Simulation summary

SevenNet-0 (machine-learned potential) predicts that Ru2LuP2 in I4/mmm, #139 has a ΔEf of -1.03 eV atom⁻¹. r2SCAN meta-GGA predicts that HfTiZrN3 in Imm2, #44 has a ΔEf of -1.89 eV atom⁻¹. HSE06+D3(BJ) predicts that TiHf2S6 in R-3, #148 has a ΔEf of -1.75 eV atom⁻¹. optB88-vdW predicts that Ba2NCl in R-3m, #166 (remark: doubtful: it includes the strain energy of another functional's geometry) has a ΔEf of -1.59 eV atom⁻¹. TPSS gives MnGa4 in Im-3m (remark: doubtful: it includes the strain energy of another functional's geometry) a ΔEf of -0.19 eV atom⁻¹. rVV10 predicts that Bi3AsO4F4 in P1, #1 has a ΔEf of -1.83 eV atom⁻¹. SCAN predicts that Al7AuLa2 in P-4m2, #115 has a ΔEf of -0.59 eV atom⁻¹. MS-B86bl gives AgPt4Y in F-43m, #216 a ΔEf of -0.75 eV atom⁻¹. SevenNet-l3i5 (machine-learned potential) gives ZnLuMg in P-62m, #189 a ΔEf of -0.25 eV atom⁻¹. DFT (PBEsol) predicts that AlCd2AgTe4 in I-42m, #121 has a ΔEf of -0.34 eV atom⁻¹. SevenNet-0 (machine-learned potential) predicts that RbCsSe in F-43m, #216 has a ΔEf of -1.07 eV atom⁻¹. DFT (PBEsol) gives BiTeF in P6_3mc, #186 a ΔEf of -1.11 eV atom⁻¹. MACE-MPA-0+D3(BJ) (machine-learned potential) predicts that Sn2S3Se in P-3m1, #164 has a ΔEf of -0.52 eV atom⁻¹. HSE06 hybrid DFT predicts that Al2SiSe in I-42d (remark: doubtful: it includes the strain energy of another functional's geometry) has a ΔEf of -0.38 eV atom⁻¹. r2SCAN meta-GGA gives ZnAlBS4 in I-4 a ΔEf of -0.91 eV atom⁻¹. HSE06 hybrid DFT predicts that YKFr2Cl6 in Fm-3m, #225 (remark: doubtful: it includes the strain energy of another functional's geometry) has a ΔEf of -2.29 eV atom⁻¹. r2SCAN meta-GGA gives In4GaN5 in Immm a ΔEf of 0.07 eV atom⁻¹. MS-PBEl predicts that SrBaSi4 in F-43m, #216 has a ΔEf of -0.10 eV atom⁻¹. r2SCAN meta-GGA predicts that Lu2Ba2O5 in P4/mmm, #123 has a ΔEf of -3.34 eV atom⁻¹. HSE06 hybrid DFT gives Zn2Li2RbCsS4 in C2, #5 a ΔEf of -1.20 eV atom⁻¹. DFT (PBEsol) predicts that ScTeSe in Cm, #8 has a ΔEf of -1.19 eV atom⁻¹. DFT-LDA gives SnSe2 in Fdd2 (remark: doubtful: it includes the strain energy of another functional's geometry) a ΔEf of -0.21 eV atom⁻¹. In the lab, SnSe2 (P-3m1) shows a formation enthalpy of -124.7 kJ/mol (298 K). DFT (PBEsol) predicts that Ti4CN3 in P-3m1 has a ΔEf of -1.54 eV atom⁻¹. rVV10 gives ScBa2AsO6 in Fm-3m, #225 (remark: doubtful: it includes the strain energy of another functional's geometry) a ΔEf of -2.77 eV atom⁻¹. r2SCAN meta-GGA gives AgSrSCl in P4/nmm, #129 a ΔEf of -1.61 eV atom⁻¹. r²SCAN+D4 gives CsSiH2 in C2, #5 a ΔEf of -0.20 eV atom⁻¹. r2SCAN meta-GGA predicts that Ni4Ca2B4ON in Cmmm, #65 has a ΔEf of -0.87 eV atom⁻¹. HSE06 hybrid DFT gives AuK3O2 in Ibam, #72 a ΔEf of -0.95 eV atom⁻¹. rVV10 predicts that LaHAt2 in P63/mmc has a ΔEf of -1.30 eV atom⁻¹. r²SCAN+SOC gives Ir7Ag in P4/mmm, #123 a ΔEf of 0.11 eV atom⁻¹. DFT (PBEsol) predicts that AuIrY2C in P4/mmm, #123 has a ΔEf of -0.72 eV atom⁻¹. r2SCAN meta-GGA gives CdHe2HfF6 in Fm-3m a ΔEf of -2.77 eV atom⁻¹.